Computed values

According to r2SCAN+U, Tl₂Ni₂(SO₄)₃ in #198 (temperature: 300) (remark: without scattering by spins) has a lattice thermal conductivity in its best direction at 300 K by the Boltzmann equation in r2SCAN+U of 0.85 W/(m K), a mean lattice thermal conductivity with one isotope of each element at 300 K by the Boltzmann equation in r2SCAN+U of 0.85 W/(m K), a lattice thermal conductivity along a at 300 K by the Boltzmann equation in r2SCAN+U of 0.85 W/(m K), a lattice thermal conductivity along b at 300 K by the Boltzmann equation in r2SCAN+U of 0.85 W/(m K) and a lattice thermal conductivity along c at 300 K by the Boltzmann equation in r2SCAN+U of 0.85 W/(m K).
According to r2SCAN+U+rVV10, hexagonal perovskite barium nickelate (temperature: 300) has a lattice thermal conductivity in its best direction at 300 K by the Boltzmann equation in r2SCAN+U of 44.13 W/(m K), a mean lattice thermal conductivity with one isotope of each element at 300 K by the Boltzmann equation in r2SCAN+U of 17.95 W/(m K), a share of the heat-carrying phonons' scattering that is by four-phonon collisions at 300 K by the Boltzmann equation in r2SCAN+U of 15.3 %, a free path beyond which half of the heat is carried at 300 K by the Boltzmann equation in r2SCAN+U of 21.4 nm, a lattice thermal conductivity along a at 300 K by the Boltzmann equation in r2SCAN+U of 3.29 W/(m K) and a lattice thermal conductivity along b at 300 K by the Boltzmann equation in r2SCAN+U of 3.29 W/(m K).